Within DFT-HSE06, a Si_O center in α-gallium sesquioxide (remark: the host's gap may be too narrow) is found to have a transition level above valence band (+4/+2) of 3.73 eV and a transition level below conduction band (+4/+2) of 0.91 eV.

Within ωB97M-V//PBE0-D3(BJ), the gas-phase reaction SnCl4(AsH3) → SnCl4 + AsH3 (remark: not checked against measurements; a ligand is only loosely held) is found to have a bond dissociation enthalpy at 298 K of 7.9 kJ/mol, a Gibbs energy of reaction at 298 K and 1 bar of -24 kJ/mol, a Gibbs energy of reaction at 500 K and 1 bar of -49 kJ/mol and a Gibbs energy of reaction at 700 K and 1 bar of -74 kJ/mol.

gaseous InCl2(NiPr2) (name: dichloro(diisopropylamido)indium) was studied in ωB97M-V//ωB97X-D3(BJ) (remark: not checked against measurements), where its vertical ionization energy equals 8.21 eV, its adiabatic ionization energy equals 7.59 eV, its vertical electron affinity equals 0.18 eV, its adiabatic electron affinity equals 1.74 eV and its anion vertical detachment energy equals 2.71 eV.

gaseous GaMe2I (name: iododimethylgallium) was studied in ωB97X-D3(BJ), where its Ga-C distance (center to ligand) equals 1.956 Å, its Ga-I distance equals 2.494 Å, its C-Ga-C angle equals 131 degrees and its C-Ga-I angle equals 114 degrees.

Within scalar-relativistic Hartree-Fock, a neutral W atom interacting with a neutral Pt atom in vacuum (lowest unrestricted SCF solution located) (remark: unlike r2SCAN's) is found to have a net number of unpaired spins (0.5 Å apart) of 0.00, a net number of unpaired spins (0.7 Å apart) of 6, a net number of unpaired spins (1.1 Å apart) of 6, a net number of unpaired spins (1.5 Å apart) of 4 and a net number of unpaired spins (1.8 Å apart) of 4.

Within PW6B95-D3(BJ)//ωB97X-D3(BJ), the gas-phase protolysis Ir(EtCp)(cod) + HCOOH → Ir(HCOO)(cod) + EtCpH (EtCpH: 1-ethylcyclopentadiene, cod: 1,5-cyclooctadiene) (remark: the same calculation in ωB97M-V missed its lab check on activation energies) is found to have an activation enthalpy at 298 K (from separated reactants, singlet path) of 104.4 kJ/mol.

the reaction Ti(CH3CH(CH3)O)3(CH3C(CH3)O)* → Ti(CH3CH(CH3)O)3* + CH3C(CH3)O* on N/Ti-terminated TiN(100) was studied in RPBE//rev-vdW-DF2 (remark: this method puts whole depositions too far uphill), where its reaction energy (each species adsorbed separately) equals 0.21 eV.

(La, Na) co-doped Ruddlesden-Popper Sr3Ti2O7 (2 La and 2 Na on Sr sites per 2 formula units) (lowest arrangement found, stress-free, space group Cc, the ideal Ruddlesden-Popper cell's axes a ≤ b) was studied in r2SCAN+rVV10 (remark: this method missed its lab check; the cell is polar, so this may be a frozen ferroelectric's response), where its soft-mode frequency along a equals 118 cm-1, its soft-mode frequency along b equals 118 cm-1, its soft-mode frequency along c equals 182 cm-1, its soft-mode share of the ionic permittivity along a equals 0.14, its soft-mode share of the ionic permittivity along b equals 0.14 and its soft-mode share of the ionic permittivity along c equals 0.14.

Within DD-r2SCAN, a Se_C center in cubic diamond (carbon) (ground-state structure at each charge state q) is found to have a relaxation volume (charge +1, Fermi level at the valence band top) of 12.0 Å³, a relaxation volume (charge +1, Fermi level at the conduction band bottom) of 12.9 Å³, a slope of the formation energy with tensile biaxial strain in the (001) plane (charge +1, Fermi level at the valence band top) of -629 meV/%, a slope of the formation energy with tensile strain under uniaxial stress along [110] (charge +1, Fermi level at the valence band top, minimum over orientations) of -375 meV/% and a slope of the formation energy with tensile strain under uniaxial stress along [110] (charge +1, Fermi level at the valence band top, maximum over orientations) of -248 meV/%.

β-Si3N4(0001) with 6.0 F and 6.0 NH per nm², after replacing 2.0 N per nm² by 3 F each (1.50 nm² cell) was studied in r2SCAN+rVV10 (remark: a rebuilt layer, which a real surface needn't reach), where its mean Bader charge (added F bonded to 1 Si) equals -0.86 e and its mean F-Si bond length (added F bonded to 1 Si) equals 1.576 Å.

perovskite SrTiO3 with 1 Hf for Ti in 4 formula units ((001) film clamped to the lattice of SrRuO3, space group P4, pseudocubic axes a ≤ b) was studied in r2SCAN+rVV10 (remark: this method missed its lab check; functionals give different space groups; for one orientation of the dopants; the cell is polar, so this may be a frozen ferroelectric's response; r2SCAN+rVV10 missed a lab check of how strain shifts anatase's soft mode; omits the quantum motion that keeps real SrTiO3 non-polar), where its soft-mode frequency along a equals 41 cm-1, its soft-mode frequency along b equals 41 cm-1, its soft-mode frequency along c equals 168 cm-1, its soft-mode share of the ionic permittivity along a equals 0.27, its soft-mode share of the ionic permittivity along b equals 0.27 and its soft-mode share of the ionic permittivity along c equals 0.29.

Within r2SCAN ΔSCF on r2SCAN+rVV10 geometries, a Cl atom (bonded to Al; one of 3 alike) of intact adsorbed AlCl3 on α-cristobalite SiO2 (101) with a trimethylsiloxy grafting density of 2.4 nm⁻² and a surface OH density of 2.4 nm⁻² (at a coverage of 0.61/nm²) (remark: not checked against measurements; one of several forms of this termination) is found to have a core-level Cl 2p3/2 binding-energy shift (relative to Cl bonded to Al in gaseous AlCl3) of -2.27 eV, an initial-state part of the Cl 2p3/2 shift (relative to Cl bonded to Al in gaseous AlCl3) of -1.38 eV and a final-state (screening) part of the Cl 2p3/2 shift (relative to Cl bonded to Al in gaseous AlCl3) of -0.89 eV.

Within rev-vdW-DF2, an ordered monolayer of the thiol C6H5F9S (R-SH → RS* + ½ H2, R = 1H,1H,2H,2H-perfluorohexyl) on bare Mo(110) (3.58 molecules per nm², 1 per cell) is found to have a number of gauche bonds in the tails of 0 per cell, a mean number of bonds to the surface of 3 per molecule and a mean bond length from the molecule's S to the surface's Mo of 2.43 Å.

Ru(EtCp)2 adsorbed on Ru(0001) precovered with 1.3 (EtCp) per nm² (simulation cell of 1.59 nm² in the surface plane) was studied in rev-vdW-DF2 (remark: this method missed its lab check on clean surfaces), where its adsorption energy (negative if bound) equals -1.14 eV and its change in adsorption energy from the clean surface (positive if weaker) equals 0.31 eV.

Within PBE0-D3(BJ)//ωB97X-D3(BJ), the gas-phase dissociation POCl3 → POCl2 + Cl (remark: not checked against measurements) is found to have a bond dissociation energy at 0 K of 3.62 eV.

the gas-phase reaction AlMe2(O2CH) → AlHMe2 + CO2 was studied in PBE0-D3(BJ) (remark: not checked against measurements; the saddle lies below the separated products), where its activation enthalpy at 298 K (one step) equals 178.5 kJ/mol and its activation entropy at 298 K and 1 bar (one step) equals 11 J/(mol K).

As_Ga at the As core of the 30° Shockley partial dislocation in gallium monoarsenide (GaAs) (space group F-43m, cubic) (Burgers vector 1/6⟨112⟩, line along ⟨110⟩, glide plane (111), core structure: glide set, with its core atoms paired along the line, one defect per 16.0 Å of line) was studied in DFT-r2SCAN, where its distance from As to its nearest atom (in the bulk, charge +1) equals 2.55 Å, its Löwdin charge of As (in the bulk, charge +1) equals 0.22 e and its Hirshfeld moment of As (in the bulk, charge +1) equals 0.07 μB.

the reaction MoO2S(g) + e⁻ → MoO2⁻(g) + S(g) was studied in PBE0-D3(BJ)//ωB97X-D3(BJ) (remark: not checked against measurements), where its thermochemical threshold energy at 0 K equals 2.09 eV.

intergranular diffusion of Ga in fcc Al along the (321)[-111] symmetric tilt CSL boundary (Σ7) was studied in RPBE (remark: the same calculation in r2SCAN missed its lab check), where its migration barrier of the pair of substitutional Ga and a vacancy on Al sites (along [-111]) equals 0.46 eV and its migration barrier of the pair of substitutional Ga and a vacancy on Al sites (along [1-45]) equals 0.46 eV.

the aqueous equilibrium [Fe(H2O)6]³⁺ + C3H10N2 ⇌ [Fe(C3H11N2)(OH)(H2O)4]³⁺ + H2O (ligand, in any protonation state: 1,3-diaminopropane) was studied in ωB97M-V/SMD//B3LYP-D4 with no outer waters (remark: this method missed its lab check; the method's mean absolute error on like measurements is 8.1 log units), where its log10 of the binding constant at 25 °C equals 19.4 and its standard Gibbs energy of reaction at 25 °C equals -110.5 kJ/mol.

The O_i–V_Si center in elemental silicon (Si) (defect charge -1, electron spin 1/2, point symmetry close to C_2v) was studied in DFT-HSE06, where its net spin on all the O atoms equals 0.03 electrons and its net spin on all the Si atoms equals 0.97 electrons.

Within HSE06 on r2SCAN geometries, a Zn atom (bonded to 5 O; 3.03 Å from the defect) at interstitial H (charge -1; as H on metal; nearest metals In at 2.0 Å, In at 2.0 Å, In at 2.3 Å, Zn at 3.0 Å and Zn at 3.0 Å) in amorphous phase of In-Ga-Zn-O with 4:2:3 cation stoichiometry (remark: such values missed their lab check; a learned potential made the glass; usually not the lowest form at this charge; includes a lasting rearrangement of the glass; the sign means little, as η is near 1) is found to have a quadrupole coupling C_Q of ⁶⁷Zn of -12.5 MHz.

Within scalar-relativistic LDA, an isolated pair of neutral Sr and Pd atoms (lowest electronic state found, head-on collision, by centre-of-mass energy) (remark: not checked against measurements) is found to have a distance of closest approach (at 1000 eV) of 0.670 Å and a distance of closest approach (at 3000 eV) of 0.4741 Å.

the gas-phase dissociation ZrCl3(OEt) → ZrCl3 + OEt was studied in PBE0-D3(BJ)//ωB97X-D3(BJ) (remark: not checked against measurements; a structure keeps a stray imaginary mode), where its bond dissociation energy at 0 K equals 4.83 eV.